Computed values

Compound & System & Functional & Remark & Result \\
\hline
4H-silicon carbide & boron incorporated on the carbon sublattice complexed with a silicon monovacancy, on the hexagonal site of Si and the quasi-cubic site of C, net spin 1 μB at charge +2 and 0 μB at charge +1, in a metastable form at charge +1 & DFT-r2SCAN & it has rearranged away from the named sites; a lower state was found; one charge is never the lowest (negative U); the same atoms are lower as another defect & configuration-coordinate difference ΔQ between the q = +2 and q = +1 equilibrium geometries 0.80 amu^½ Å; maximum ionic displacement between the +2 and +1 charge states 0.07 Å \\
cubic indium oxide & selenium incorporated on the oxygen sublattice, net spin 1 μB at charge +1 and 0 μB at charge 0 & DFT-HSE06 & one charge is never the lowest (negative U) & configuration-coordinate difference ΔQ between the q = +1 and q = 0 equilibrium geometries 4.49 amu^½ Å; maximum ionic displacement between the +1 and 0 charge states 0.34 Å \\